First-principles data

At the rev-vdW-DF2 level, CO(ads) on IrAl(110), mixed Al–Ir termination (surface cell area 1.02 nm²) (remark: not checked against measurements; a forced packing, past saturation) shows a coverage-averaged adsorption energy at 12.7/nm², per adsorbate, negative when stable of -1.17 eV, a coverage-averaged adsorption energy at 13.7/nm², per adsorbate, negative when stable of -1.03 eV and a coverage-averaged adsorption energy at 15.6/nm², per adsorbate, negative when stable of -0.80 eV. According to optB88-vdW//rev-vdW-DF2, HCHO(a) → HCO(a) + H(a) on TiN(100)-N/Ti (remark: not checked against measurements) has an energy of reaction with all species adsorbed separately of 1.05 eV. At the r2SCAN+rVV10//rev-vdW-DF2 level, the reaction Rh(EtCp)(cod)(g) + 81/4 O2(g) → Rh(s) + 15 CO2(g) + 21/2 H2O(g) (cod: 1,5-cyclooctadiene) (remark: this method missed its lab check, putting depositions too far uphill) shows a ΔE_elec of reaction of -82.59 eV, a ΔG_rxn (200 °C, each gas at 1 bar) of -84.91 eV, a ΔG_rxn (300 °C, each gas at 1 bar) of -85.48 eV and a ΔG_rxn (400 °C, each gas at 1 bar) of -86.07 eV. According to RPBE//rev-vdW-DF2, loss of one O atom from adsorbed WOI3 to the surface, forming WI3* and O*, on Si-terminated WSi2(112) in the tetragonal phase (remark: this method puts whole depositions too far uphill; the surface itself rearranges) has an energy of reaction with all species adsorbed separately of -1.15 eV. According to CCSD(T)//ωB97X-D3(BJ), the gas-phase ion-pair formation e⁻ + Hmmp → CH3OCHC(CH3)2OH⁺ + H⁻ + e⁻ (parent molecule: 1-methoxy-2-methyl-2-propanol) (remark: not checked against measurements) has a thermodynamic threshold energy at 0 K of 9.70 eV. At the r2SCAN on r2SCAN+rVV10 geometries level, a Ta atom (bonded to 5 N) of intact adsorbed Ta(NMe2)5 on adsorbate-free CoSi2(111) cut to expose an intact Si-Co-Si sandwich layer (at a coverage of 0.91/nm²) (remark: at best metastable, as a reacted form is lower) shows a Bader effective charge of tantalum in the ground state of 2.51 e, a Bader charge of Ta with the core hole (hole charge included) of 2.10 e and an adsorbate Bader electron gain in the core-hole state (overstates charge transfer) of 0.80. According to LAK on r2SCAN geometries, an In atom (bonded to 6 O; to 5 O without the defect; 2.85 Å from the defect) at interstitial H (charge -1; as a hydroxyl; nearest metals Zn at 2.5 Å, Zn at 2.6 Å, Zn at 2.6 Å, In at 2.9 Å and In at 2.9 Å) in amorphous InGaZnO_x (In/Ga/Zn molar ratio 5/1/3) (remark: such values missed their lab check, which had only other elements; a learned potential made the glass; metals trap two of the electrons, and in HSE06 such forms are almost never as stable as charge +1; includes a lasting rearrangement of the glass) has a ¹¹⁵In quadrupolar coupling constant C_Q of -242 MHz. According to RPBE, a single Cu adatom at a close-packed step of fcc Co(100) has a ΔE(terrace → step foot) of -0.359 eV. According to PBEsol + Boltzmann transport with a constant relaxation time, η-AuSn4 in Ccce, orthorhombic (r2SCAN cell and atomic positions, with b > a > c) (remark: the same calculation in r2SCAN missed its lab check on Hall coefficients for a constant mean free path) has an ordinary Hall coefficient for B ∥ a and ω_cτ ≪ 1 at 295 K (R_H < 0 for electrons) of 1.69 ×10⁻¹⁰ m³/C, an ordinary R_H at 295 K (H ∥ b, low-field limit, negative if electron-like) of 0.279 ×10⁻¹⁰ m³/C, an ordinary part of the weak-field Hall coefficient at 295 K for H//c (R_H < 0 if electron-like) of -0.469 ×10⁻¹⁰ m³/C and an ordinary Hall coefficient R_0 in the weak-field limit at 295 K, averaged over directions (negative for electron-like carriers) of 0.498 ×10⁻¹⁰ m³/C. According to r2SCAN, an In atom (bonded to 6 O; 2.37 Å from the defect) at an O vacancy (charge 0; the missing O was bonded to 1 In, 1 Ga and 2 Zn; nearest metals Zn at 1.7 Å, Zn at 1.7 Å, Ga at 1.7 Å, In at 2.4 Å and In at 3.4 Å) in amorphous InGaZnO4 (cooled at 270 K/ps) (remark: such values missed their lab check, which had only other elements; a learned potential made the glass; includes a lasting rearrangement of the glass) has a ¹¹⁵In quadrupolar coupling constant C_Q of -252 MHz and an asymmetry parameter η of the electric field gradient tensor of 0.45. At the CCSD(T)//ωB97X-D3(BJ) level, the gas-phase dissociative electron attachment e⁻ + Ru(OMe) → Ru⁻ + OCH3 (remark: not checked against measurements; an atom's spin-orbit lowering may be too small) shows a thermodynamic threshold energy at 0 K of 1.76 eV. According to r2SCAN+rVV10, InCl3 adsorbed on bare Ru(0001) (coverage 0.99 per nm², reacted: split into InCl (on Ru) and 2 × Cl (on Ru), 2 In-Cl bonds opened) (remark: this method missed its lab check; counts from the monomer, though the vapour can be largely dimers) has an energy of reactive adsorption from the gas phase, negative for exothermic adsorption of -4.82 eV. According to r2SCAN + Boltzmann transport with electron-phonon scattering, the Li-Pt compound LiPt in P-6m2, hexagonal (remark: this method missed its lab check on Hall coefficients for a constant mean free path; so anisotropic that a polycrystal's value can lie far from the mean) has an ordinary Hall coefficient for B ∥ a and ω_cτ ≪ 1 at 295 K (R_H < 0 for electrons) of -1.10 ×10⁻¹⁰ m³/C, an ordinary part of the weak-field Hall coefficient at 295 K for H//c (R_H < 0 if electron-like) of 2.19 ×10⁻¹⁰ m³/C and an ordinary Hall coefficient R_0 in the weak-field limit at 295 K, averaged over directions (negative for electron-like carriers) of -0.004 ×10⁻¹⁰ m³/C. At the harmonic transition-state theory on RPBE//rev-vdW-DF2 level, SiBrCH3(ads) → CH3(ads) + SiBr(ads) on Mo(110) (remark: a reactant or product has no intact minimum) shows a base-10 logarithm of the per-site reverse rate constant in s⁻¹ at 300 °C and unit coverages of 3.0. According to PBEsol, the band of the Ge-H stretch of GeH bonded to Ge and two Si (one mode per cell) at the reacting site after the step AsH3(g) → AsH2* + H* (at the two atoms of one dimer (bare Ge and bare Ge)) on otherwise H-covered Si(001)-2×1 (2.4 nm² cell) (remark: not checked against measurements; the product may have lower forms) has an IR band intensity per simulation cell (electric field along the surface normal) of 18 km/mol. At the PBE0-D3(BJ)//ωB97X-D3(BJ) level, the gas-phase DEA reaction PdOBr + e⁻ → PdBr⁻ + O (remark: not checked against measurements) shows a thermodynamic threshold energy at 0 K of 0.47 eV. At the a collision-limit estimate on r2SCAN-D4//PBE0-D3(BJ) level, the gas-phase reaction Si(NMe2)3(OPh) → Si(NMe2)3 + OPh (remark: not checked against measurements) shows a log₁₀ of the upper-bound high-pressure-limit rate coefficient in s⁻¹ at 200 °C of -24.0, a log₁₀ of the upper-bound high-pressure-limit rate coefficient in s⁻¹ at 300 °C of -16.2 and a log₁₀ of the upper-bound high-pressure-limit rate coefficient in s⁻¹ at 400 °C of -10.7. According to DD-PBE0 on HSE06 geometries, N on C's site next to a vacancy of Si in 4H-SiC in P63mc (4H polytype, charge -2, spin 1/2, on the hexagonal site of C and the quasi-cubic site of Si, about C1 symmetry, nucleus: Si with 4 C at 1.84 to 1.90 Å, 1.84 Å from the atom with the most spin) (remark: the isotropic part lacks core polarization) has an isotropic ²⁹Si hyperfine parameter A_iso of 27.8 MHz and an anisotropic HF interaction constant b for ²⁹Si (defined by A∥ = a + 2b) of 1.07 MHz. At the HSE06 level, Se on S's site in free-standing monolayer 1T-PtS2 (remark: the defect holds the carrier little better than the perfect sheet does; such values missed their lab check) shows a (0/+1) CTL above the VBM of -0.32 eV, a (0/+1) CTL below the CBM of 3.01 eV, an ε(+1/0) − E_vac of -7.34 eV, a (−1/0) CTL above the VBM of 2.94 eV, a (−1/0) CTL below the CBM of -0.25 eV and an ε(0/-1) − E_vac of -4.08 eV. According to ωB97M-V//PBE0-D3(BJ), the gas-phase reaction Si(GeH3)Cl3 → SiCl3 + GeH3 has a bond dissociation enthalpy (BDE) at 298 K of 307.6 kJ/mol, a free energy change ΔG for the reaction at 298 K, 1 bar of 258 kJ/mol, a free energy change ΔG for the reaction at 500 K, 1 bar of 223 kJ/mol and a free energy change ΔG for the reaction at 700 K, 1 bar of 189 kJ/mol. According to r2SCAN with semicore states, a Zn atom (bonded to 4 O at 1.96 to 2.06 Å) in amorphous In-Ga-Zn oxide (In:Ga:Zn = 1:1:4) (defect-free, quenched sample 4) (remark: such values missed their lab check; a learned potential made the glass) has a zinc-67 quadrupolar coupling C_Q of 23.8 MHz. According to transition-state theory on ωB97M(2)//PBE0-D3(BJ), the gas-phase reaction Ge(nBu)Cl3 → GeHCl3 + C4H8 (C4H8: 1-butene) (remark: not checked against measurements) has a log10[k∞(200 °C)/s⁻¹] of -23.9, a log10[k∞(300 °C)/s⁻¹] of -17.4 and a log10[k∞(400 °C)/s⁻¹] of -12.8. According to scalar-relativistic Hartree-Fock, an isolated neutral Ga–Au atom pair (lowest-energy electronic solution found, head-on encounter, energy as E_CM) (remark: not checked against measurements) has a classical turning point at 1 eV of 1.951 Å, a classical turning point at 3 eV of 1.837 Å, a classical turning point at 10 eV of 1.638 Å, a classical turning point at 30 eV of 1.415 Å, a classical turning point at 100 eV of 1.153 Å and a classical turning point at 300 eV of 0.909 Å. According to transition-state theory on HSE06-D3(BJ)//r2SCAN+rVV10 (no better than guessing on published processes), the initial uptake of bis(ethylcyclopentadienyl)ruthenium after the inhibitor acetic acid (100 Pa; a layer with a one-molecule gap in each cell wherever it stays, which leaves SiOCH with none) on wurtzite CoO(0001) with 5.7 bridging OH per nm² (a model of cobalt's native oxide) versus methylated amorphous SiO2 (a model of SiOCH), with 2.8 Si-CH3 and 1.4 OH per nm² (precursor at 10 Pa) (remark: r2SCAN+rVV10 missed its lab check on sticking probabilities; first steps on ideal surfaces, not a film's selectivity; one patch of a glass that a learned potential made; the limits are for a further step that takes 1 s or no time; the slab may have a lower form; this approach missed its lab check on selectivity; uptake on SiOCH may be too high; uptake on oxidised Co may be too low) has a lower-bound log₁₀ uptake-rate ratio, oxidised Co/SiOCH, at 150 °C of -5.8 and an upper limit of log10 of the uptake rate on oxidized Co over that on SiOCH at 150 °C of -2.5.